Calculated properties

Q: What does RPBE on rescaled r2SCAN geometries give for a single N atom inserted into amorphous Ta50Si20N30 (in one cell, at the highest saddle of the easiest endless path, with nearby atoms Si 1.69, Ta 1.98, Ta 2.05 Å away, without zero-point energy) (remark: not checked against measurements; exchange with the host's own atoms wasn't searched, and may be easier; for H in metallic glasses such barriers are mostly above the measured ones; a learned potential made the glass)?
A: The activation energy of permeability (per atom, from N2 gas) is 1.23 eV and the energy barrier to diffusion E_diff is 2.29 eV.